HISS run on N vacancy with added H near the interface of Si3N4 on the polar faces of GaN, d = 3.9 Å into GaN, interface 1: Ga-polar GaN(0001)/Si3N4 (remark: one site in one model; a metastable level in HSE06; the same calculation in HSE06 missed its lab check) finished: trap energy ET − EV for the +1/0 transition, with respect to the GaN valence band = 2.27 eV
HISS run on missing aluminum atom near the interface of Al0.5Ga0.5N coherently grown on GaN(0001), 4.1 Å into Al0.5Ga0.5N from interface 1, Ga-face (0001) GaN against Al0.5Ga0.5N, site bonded to 4 N (remark: one site in one model; the defect moves or rebonds away from this site; not converged with the cell's size; the same calculation in HSE06 missed its lab check) finished: trap energy ET − EV for the +4/+3 transition, with respect to the GaN valence band = 0.51 eV, trap energy ET − EV for the +3/0 transition, with respect to the GaN valence band = 1.14 eV
hybrid DFT (HSE06) run on interstitial H in the near-interface region of the HfO2/GaN(0001) system, z = 4.6 Å into the a-HfO2 from interface 2, GaN N face (000-1) against amorphous HfO2, coordination 1 O (q = +1) and 3 Hf (q = -1) (remark: one site in one model; one charge is only metastable; the H stays a proton, with its electrons on the stack's own atoms; this method missed its lab check) finished: trap energy ET − EV for the +1/0 transition, with respect to the GaN valence band = 3.99 eV, conduction band minimum of GaN minus the (+1/0) charge transition level = -0.78 eV, thermodynamic transition level ε(+1/0) relative to the valence band maximum of amorphous HfO2 = 4.90 eV, trap depth below the conduction band of amorphous HfO2, +1/0 transition = 0.65 eV
DFT (r2SCAN) run on N_O centre near the interface of Al2SiO5-capped GaN(0001), 0.8 Å inside the amorphous Al2SiO5 from interface 1, where it meets the Ga face (0001) of GaN, site with bonds to 2 Al and 1 Ga (remark: one site in one model; not converged with the cell's size; the same calculation in HSE06 missed its lab check) finished: trap energy ET − EV for the +2/0 transition, with respect to the GaN valence band = 0.63 eV
TASK run on C_Ga centre near the interface of Al2O3-capped GaN(0001), d = 3.3 Å into GaN, interface 1: Ga-polar GaN(0001)/Al2O3 (remark: one site in one model; a metastable level in HSE06; includes a wider rearrangement of the stack; involves a charge at which the stack's own anions bond to each other; an unsure charge correction; the same calculation in HSE06 missed its lab check) finished: trap energy ET − EV for the +3/+2 transition, with respect to the GaN valence band = 1.50 eV
TASK run on an O vacancy with added H near the interface of SiO2 on GaN(1-100), 0.7 Å into the amorphous SiO2 from interface 1 (remark: one site in one model; one charge is only metastable; the passivant doesn't stay bonded at the defect; its depth differs with its charge; the same calculation in HSE06 missed its lab check) finished: trap energy ET − EV for the +2/+1 transition, with respect to the GaN valence band = -0.74 eV
TASK run on near-interface Ga vacancy in a pseudomorphic Al0.25Ga0.75N/GaN(0001) heterostructure, 6.1 Å into the Al0.25Ga0.75N from interface 2, the N-face (000-1) of GaN against Al0.25Ga0.75N, site bonded to 4 N (remark: one site in one model; a metastable level in HSE06; the defect moves or rebonds away from this site; includes a wider rearrangement of the stack; not converged with the cell's size; the same calculation in HSE06 missed its lab check) finished: trap energy ET − EV for the +3/+2 transition, with respect to the GaN valence band = 0.42 eV